Task: estimate the PBE0-D3(BJ)//ωB97X-D3(BJ) result for the gas-phase dissociative ionization e⁻ + GeH3(CF3) → GeH3 + CF3⁺ + 2 e⁻ (remark: not checked against measurements).
Answer: reaction threshold energy from thermochemistry at 0 K 12.19 eV

Q: What does CCSD(T)//ωB97X-D3(BJ) give for the reaction RuH<sub>2</sub>(CO)<sub>2</sub>(g) + e⁻ → RuH<sub>2</sub>(CO)⁻(g) + CO⁺(g) + e⁻ (remark: not checked against measurements)?
A: The reaction threshold energy from thermochemistry at 0 K is 14.57 eV.

Task: estimate the PBE0-D3(BJ)//ωB97X-D3(BJ) result for the gas-phase dissociative ionization e⁻ + HfCl2(OiPr) → HfCl2 + OiPr⁺ (rearranged) + 2 e⁻ (remark: not checked against measurements).
Answer: reaction threshold energy from thermochemistry at 0 K 10.94 eV

Q: What does PBE0-D3(BJ)//ωB97X-D3(BJ) give for the gas-phase dissociative ionization e⁻ + MoCpH(CO) → MoH(CO)⁺ + Cp + 2 e⁻ (remark: not checked against measurements)?
A: The reaction threshold energy from thermochemistry at 0 K is 11.00 eV.